First-principles data

transition-state theory on RPBE with PBEsol's prefactor run on isolated Ru adatom on Ta(110) with 25% Cr in the top layer (remark: not checked against measurements; the added element's arrangement is assumed; the prefactor is assumed, and may be tenfold off) finished: site-exchange rate per path with a top-layer atom, 25 °C = 3.8e-06 s⁻¹, site-exchange rate per path with a top-layer atom, 100 °C = 0.014 s⁻¹, site-exchange rate per path with a top-layer atom, 250 °C = 160 s⁻¹, site-exchange rate per path with a top-layer atom, 400 °C = 28000 s⁻¹
transition-state theory on RPBE with r2SCAN+rVV10's prefactor run on a single Cu adatom on Cu(100) with In in a quarter of its top layer (remark: not checked against measurements; the adatom is metastable, as it's lower once it enters or rearranges the surface; the added element's arrangement is assumed; the prefactor is assumed, and may be tenfold off) finished: site-exchange rate per path with a top-layer atom, 25 °C = 5.2e+08 s⁻¹, site-exchange rate per path with a top-layer atom, 100 °C = 3.4e+09 s⁻¹, site-exchange rate per path with a top-layer atom, 250 °C = 2.9e+10 s⁻¹, site-exchange rate per path with a top-layer atom, 400 °C = 9.6e+10 s⁻¹
transition-state theory on RPBE with r2SCAN+rVV10's prefactor run on single adsorbed W atom on W(110) surface-alloyed with Ni to 25% of the top layer (remark: not checked against measurements; the added element's arrangement is assumed; the prefactor is assumed, and may be tenfold off) finished: site-exchange rate per path with a top-layer atom, 25 °C = 2.1e-11 s⁻¹, site-exchange rate per path with a top-layer atom, 100 °C = 9.3e-07 s⁻¹, site-exchange rate per path with a top-layer atom, 250 °C = 0.18 s⁻¹, site-exchange rate per path with a top-layer atom, 400 °C = 160 s⁻¹
transition-state theory on PBEsol run on a single Rh adatom on Mo(100) (remark: the same calculation in r2SCAN+rVV10 missed its lab check on barriers; a lower route may have been missed; probably depends on the cell's size; the prefactor is assumed, and may be tenfold off) finished: site-exchange rate per path with a top-layer atom, 25 °C = 0.00012 s⁻¹, site-exchange rate per path with a top-layer atom, 100 °C = 0.23 s⁻¹, site-exchange rate per path with a top-layer atom, 250 °C = 1200 s⁻¹, site-exchange rate per path with a top-layer atom, 400 °C = 140000 s⁻¹